{"formula": "AgCu8Pt3", "case": "(001)-cut slab, thickness ≈ 13 Å, indexed as {111} in the underlying cubic cell, Co substituted for the outermost Cu", "xc": "r2SCAN", "maximum site-projected spin moment [μ_B]": 2.188}
{"formula": "Bi2Sb4SeTe8", "sg": "C2/m, no. 12", "case": "nanosheet, 2-layer", "xc": "PBEsol+D3(BJ)", "ionization energy [eV]": 4.9}
{"formula": "F2Fe2OSe2Sr2", "sg": "I4/mmm, no. 139", "xc": "PBEsol", "DOS within ~0.4 eV of E_F [states/eV per atom]": 0.434, "spin polarization near the Fermi level [%]": -35.89, "maximum site-projected spin moment [μ_B]": 3.196}
{"formula": "clinopyroxene CoGeO3", "case": "aluminum incorporated on the germanium sublattice (AlGe), sublattice concentration 1/8", "xc": "r2SCAN0", "remark": "doubtful", "calculated max. energy gap near E_F [eV]": 1.974}
{"formula": "In2SrY3", "sg": "Pmc21, no. 26", "case": "(110)-oriented surface, 9.3 Å thick layer", "xc": "BLYP", "work function φ [eV]": 2.4}
{"formula": "Hf2NbO8Ti", "sg": "Cmmm, no. 65", "case": "neutral lithium interstitial (Li_i), 24-atom cell, μ_i = μ_i(pure element)", "xc": "r2SCAN", "remark": "doubtful", "ΔE_f [eV]": -0.4}
{"formula": "KGdTe4", "sg": "P4/nbm", "case": "(100) surface, 13.5 Å film", "xc": "PBEsol", "maximum site-projected spin moment [μ_B]": 6.985}
{"formula": "CaGaSiSr", "sg": "Amm2, no. 38", "case": "tungsten incorporated on the calcium sublattice (WCa), sublattice concentration 1/7", "xc": "HSE06", "substitution energy E_sub [eV]": 4.4}
{"formula": "Ga3AlPAs3", "sg": "Pmm2", "case": "neutral P-on-Al antisite, 32-atom cell, from the pure elements", "xc": "WC", "ΔE_f [eV]": 2.7}
{"formula": "Pt5InBi", "sg": "P4/mmm", "case": "neutral Pt vacancy (12-fold site), 28-atom cell", "xc": "r2SCAN", "DOS within ~0.4 eV of E_F [states/eV per atom]": 0.391}
{"formula": "BaBe2N2", "sg": "I4/mcm, no. 140", "case": "neutral nitrogen vacancy (VN), 30-atom cell, μ_i = μ_i(pure element)", "xc": "HSE06", "remark": "doubtful: it includes the strain energy of another functional's geometry", "ΔE_f [eV]": 4.3}
{"formula": "Sr4TiCoO8", "sg": "Cmmm", "case": "neutral O vacancy (next to 1 Co), 28-atom cell, from the pure elements", "xc": "r2SCAN+rVV10", "remark": "doubtful: it includes the strain energy of another functional's geometry", "ΔE_f [eV]": 3.5}
{"formula": "RbKAu2S2", "sg": "Amm2", "case": "As substituting for S (6-fold site), 1 in 8", "xc": "MACE-MPA-0+D3(BJ) (machine-learned potential)", "substitution energy E_sub [eV]": 1.6}
{"formula": "AgCuK2Te2", "sg": "P-6m2, no. 187", "case": "strontium incorporated on the potassium sublattice (SrK), sublattice concentration 1/8", "xc": "HSE06", "remark": "doubtful: it includes the strain energy of another functional's geometry", "substitution energy E_sub [eV]": 0.4}
{"formula": "PSe2Sr4", "sg": "P21/m, no. 11", "xc": "BLYP", "DOS within ~0.4 eV of E_F [states/eV per atom]": 0.433}
{"formula": "La2N2Pt", "sg": "I4/mmm, no. 139", "case": "carbon incorporated on the nitrogen sublattice (CN), sublattice concentration 1/10", "xc": "BLYP", "remark": "doubtful: it includes the strain energy of another functional's geometry", "substitution energy E_sub [eV]": 2.4}